Computed values

[harmonic transition-state theory on r2SCAN+rVV10//rev-vdW-DF2] the reaction PF3* → PF2* + F* on Ru(0001) (remark: the same calculation in rev-vdW-DF2 missed its lab check on barriers): log10 of the rate constant of the forward reaction in s⁻¹ at 200 °C = 3.1, log10 of the rate constant of the forward reaction in s⁻¹ at 300 °C = 4.8, log10 of the rate constant of the forward reaction in s⁻¹ at 400 °C = 5.9, common logarithm of the rate constant of the back reaction in s⁻¹ per site, at 300 °C and unit coverages = 3.4, log10 of the fraction of gas-phase collisions with the surface that lead to reaction at 300 °C = 0.0
[harmonic transition-state theory on optB88-vdW//rev-vdW-DF2] bond scission of adsorbed CF2O that gives CF2* and O* on molybdenum (110) (remark: the same calculation in rev-vdW-DF2 missed its lab check on barriers): log10 of the rate constant of the forward reaction in s⁻¹ at 200 °C = 11.9, log10 of the rate constant of the forward reaction in s⁻¹ at 300 °C = 12.1, log10 of the rate constant of the forward reaction in s⁻¹ at 400 °C = 12.2, common logarithm of the rate constant of the back reaction in s⁻¹ per site, at 300 °C and unit coverages = 2.4, log10 of the fraction of gas-phase collisions with the surface that lead to reaction at 300 °C = 0.0